formula & symmetry & case & functional & remark & surface formation energy [J/m2] \\
\hline
orthorhombic V$_5$Co(010) & Cmmm & 12.2 Å thick film & LDA & doubtful: it includes the strain energy of another functional's geometry & 3.44 \\